Simulation summary

| Formula | Method | Remark | Result |
|---|---|---|---|
| Sc(0001) on K-ended KMgF3(001) (cubic perovskite structure) | r²SCAN+rVV10 | this method failed a lab check: a work of adhesion's change between two substrates | work of separation 0.630 J/m²; work of adhesion (at most twice the metal's surface energy) 0.628 J/m²; contact angle 126 degrees |
| boron nitride (0001) [P63/mmc] covered by sodium bromide (100) [Fm-3m], fit 2 | r²SCAN+rVV10 | - | work of separation 0.240 J/m²; shortest distance across 3.50 Å; interface dipole 0.197 eV |
| cesium germanium iodide (11-20) [R3m] covered by gold (100) [Fm-3m] | r²SCAN+rVV10 | this method failed a lab check: work of separation | work of separation 0.491 J/m² |
| calcium oxide (100) [Fm-3m] covered by tantalum disilicide (10-10) [P6422], fit 2 | r²SCAN+rVV10 | this method failed a lab check: work of separation | work of separation 1.26 J/m² |
| tin disulfide (0001) [P-3m1] covered by cadmium cyanamide (11-20) [R-3m] | r²SCAN+rVV10 | - | work of separation 0.360 J/m²; shortest distance across 2.76 Å; interface dipole -0.214 eV |
| strontium titanate (100) [Pm-3m] covered by cadmium oxide (100) [Fm-3m] | r²SCAN+rVV10 | - | work of separation 1.58 J/m²; shortest distance across 2.12 Å; interface dipole -1.38 eV |
| HZO (001) [P-1] [baddeleyite (001)] covered by barium peroxide (001) [I4/mmm] | r²SCAN+rVV10 | - | work of separation 1.08 J/m²; shortest distance across 2.29 Å; interface dipole -1.88 eV |
| iron palladium (101) [P4/mmm] covered by iridium (111) [Fm-3m] | r²SCAN+rVV10 | - | work of separation 4.81 J/m²; shortest distance across 2.63 Å; contact potential 0.929 eV |
| cadmium diphosphide (100) [Pna21] covered by zinc oxide (10-10) [P63mc], fit 3 | r²SCAN+rVV10 | - | work of separation 1.23 J/m²; shortest distance across 2.21 Å; interface dipole 0.246 eV |
| ZrRu (110) [Pm-3m] covered by platinum (110) [Fm-3m] | r²SCAN+rVV10 | - | work of separation 4.91 J/m²; shortest distance across 2.56 Å; contact potential 1.13 eV |
| InPS4 (100) [I-4] covered by magnesium fluoride (100) [P42/mnm], fit 2 | r²SCAN+rVV10 | - | work of separation 0.299 J/m²; shortest distance across 2.26 Å; interface dipole 0.297 eV |
| magnesium cyanamide (01-12) [R-3m] covered by Ca3BiN (100) [Pm-3m] | r²SCAN+rVV10 | - | work of separation 0.844 J/m²; shortest distance across 2.09 Å; interface dipole -0.360 eV |
| AlGaN2 (100) [Pmc21] [wurtzite (11-20)] covered by LaPt2 (110) [Fd-3m] | r²SCAN+rVV10 | this method failed a lab check: work of separation | work of separation 2.17 J/m² |
| P-3m1 MgCl2(0001) on P-3m1 CaMg2N2(0001) | r²SCAN+rVV10 | - | work of separation 0.235 J/m²; shortest distance across 2.94 Å; interface dipole -0.849 eV |
| tin(IV) fluoride (001) [I4/mmm] covered by HoRh (111) [Pm-3m] | r²SCAN+rVV10 | this method failed a lab check: work of separation | work of separation 4.56 J/m² |
| Pmc21 AlInN2(010) [wurtzite (10-10)] on Pmc21 AlGaN2(100) [wurtzite (11-20)] | r²SCAN+rVV10 | - | work of separation 1.84 J/m²; shortest distance across 1.60 Å; interface dipole 0.106 eV |
| Fm-3m Ir(100) on Pm-3m BaZrO3(100) | r²SCAN+rVV10 | this method failed a lab check: work of separation | work of separation 1.80 J/m² |
| RbLuS2 (0001) [R-3m] covered by cadmium sulfide (10-10) [P63mc] | r²SCAN+rVV10 | - | work of separation 0.323 J/m²; shortest distance across 3.50 Å; interface dipole 2.62 eV |
| calcium molybdate (001) [I41/a] covered by sodium fluoride (100) [Fm-3m] | r²SCAN+rVV10 | - | work of separation 0.355 J/m²; shortest distance across 2.33 Å; interface dipole -1.49 eV |
| niobium pentoxide (100) [C2/c] covered by tin dioxide (101) [P42/mnm] | r²SCAN+rVV10 | - | work of separation 3.12 J/m²; shortest distance across 2.07 Å; interface dipole -0.133 eV |
| tungsten (111) [Im-3m] covered by platinum (110) [Fm-3m], fit 4 | r²SCAN+rVV10 | - | work of separation 6.34 J/m²; shortest distance across 2.55 Å; contact potential 1.19 eV |
| vanadium (110) on corundum-type alumina (11−20) | r²SCAN+rVV10 | this method failed a lab check: a work of adhesion's change between two substrates | work of separation 2.59 J/m²; work of adhesion (at most twice the metal's surface energy) 2.59 J/m²; contact angle 96.5 degrees |
| tin disulfide (0001) [P-3m1] covered by zinc oxide (0001)B [P63mc], fit 2 | r²SCAN+rVV10 | - | work of separation 0.618 J/m²; shortest distance across 2.26 Å; interface dipole -0.424 eV |
| copper gallium sulfide (110) [I-42d] covered by magnesium sulfide (100) [Fm-3m] | r²SCAN+rVV10 | - | work of separation 0.613 J/m²; shortest distance across 2.42 Å; interface dipole -1.34 eV |